HfTi3O8 [C2/m], +3.6% biaxial strain in the (001) plane by GGA-PBE => cell parameter a 9.724 Å, cell length b 6.311 Å, c-axis length 4.514 Å, D_calc 5.396 g/cm^3, average nearest-neighbor distance 2.010 Å, min. Ti–1NN distance 1.989 Å
ZnCdP2S6, sheet by HSE => computed band-gap energy 3.2 eV